DFT results

DFT-r2SCAN run on Ti2Ir3Ga2 [No. 166] finished: Fermi-level DOS including spin-orbit effects = 0.27 per eV per atom
DFT-r2SCAN run on IrCu7Zn3 [No. 8] finished: 5d-projected local density of states at the Fermi level per eV per iridium atom = 0.83, 3d-projected local density of states at the Fermi level per eV per copper atom = 0.12, 3d-projected local density of states at the Fermi level per eV per zinc atom = 0.006
DFT-r2SCAN run on Li4Be3(PO4)3I [No. 218] finished: modulus of the beryllium nuclear quadrupole coupling e²Qq/h = 0.087 MHz, highest Be NQR frequency = 0.043 MHz, principal EFG component Vzz at the P site = -0.049 ×10²¹ V/m², quadrupole asymmetry parameter for phosphorus = 0.00, principal EFG component Vzz at the O site = 9.43 ×10²¹ V/m², quadrupole asymmetry parameter for oxygen = 0.33
DFT-r2SCAN run on K2Os3WO12 [No. 8] finished: effective mass of electrons along the crystallographic a axis = 1.9 m_0, me* along b = 3.4 m_0
DFT-r2SCAN run on DyPaMoO6 [No. 102] finished: μ_Pa (excl. 4f moments) = 0.08 Bohr magnetons, μ_Mo (excl. 4f moments) = 1.04 Bohr magnetons
DFT-r2SCAN run on Ca2MgIn5 [I4/mmm] finished: CIE L* = 93, CIELAB a* = -1, CIE 1976 b* coordinate = 2, CIELAB chroma = 3
r²SCAN+rVV10 run on C5H11Cl3GaN [No. 2] finished: second-order elastic constant C44 = 2.9 GPa, second-order elastic constant C55 = 7.7 GPa, second-order elastic constant C66 = 4.1 GPa, second-order elastic constant C14 = -0.3 GPa, second-order elastic constant C15 = 0.2 GPa, second-order elastic constant C16 = -0.8 GPa
r²SCAN shifted to the HSE06 gap run on LiTlPu2S4 [No. 63] finished: refractive index in the long-wavelength limit = 2.49, high-frequency relative permittivity = 6.20, index of refraction at 589 nm = 2.36, double refraction at long wavelengths = 0.208, birefringence Δn at 589 nm = 0.137, energy at which direct absorption first reaches 1 per micrometre = 1.95 eV
r²SCAN+rVV10 run on fluorobenzoic acid [No. 14] finished: n(F 2p) per atom summed over filled states = 5.3, DOS-weighted average of E − E_VBM over occupied F 2p states = -5.46 eV
DFT-r2SCAN run on YCo2Si2 [I4/mmm] finished: n(Y 4d) per atom summed over filled states = 2.3, barycentre of the filled part of the Y 4d band referenced to the Fermi energy = -3.07 eV, n(Co 3d) per atom summed over filled states = 8.0, barycentre of the filled part of the Co 3d band referenced to the Fermi energy = -2.18 eV, n(Si 3p) per atom summed over filled states = 3.0, barycentre of the filled part of the Si 3p band referenced to the Fermi energy = -3.78 eV
r²SCAN+rVV10 run on C19H17N [P21] finished: principal EFG component Vzz at the N site = -9.33 ×10²¹ V/m², quadrupole asymmetry parameter for nitrogen = 0.31, modulus of the nitrogen nuclear quadrupole coupling e²Qq/h = 4.61 MHz, highest N NQR frequency = 3.81 MHz
r²SCAN+rVV10 run on NpSb3S6 [P21/m] finished: E_above_hull = 14 meV per atom, cohesive energy per atom = 3.94 eV/atom, calculated density = 5.32 g/cm^3, E_form (SOC) = -0.740 eV/atom